Computed values

Calculations on the zirconium-nitrogen pair (Zr_Hf–Nᵢ) in monoclinic hafnium oxide (#14) (charge +2, C1 symmetry, local vibrational mode: the highest of 2) with HSE06 at r²SCAN's lattice (remark: its lab check passed, but had no case like this) yield a harmonic frequency ω of 1171 1/cm.
With r²SCAN+rVV10, we obtain for the band of the bend of CH bonded to two C and Ru (mixed with the skeletal bend at CH bonded to two C and Ru; the 5th highest in wavenumber of 5 such; 6 modes per cell) at the reacting site after the step O-H* + Ru(EtCp)(dmpd) → O-Ru(EtCp)* + Hdmpd (dmpd = 2,4-dimethylpentadienyl) on alpha-cristobalite SiO₂ (101) surface carrying 4.9 × 10¹⁴ single silanols/cm² (supercell cross-section 1.6 nm²) (remark: such values missed their lab check in r2SCAN+rVV10; the product may have lower forms) an intensity-weighted band centre (harmonic) of 847 1/cm and a harmonic frequency of the deuterated isotopologue (D replacing H) of 700 1/cm.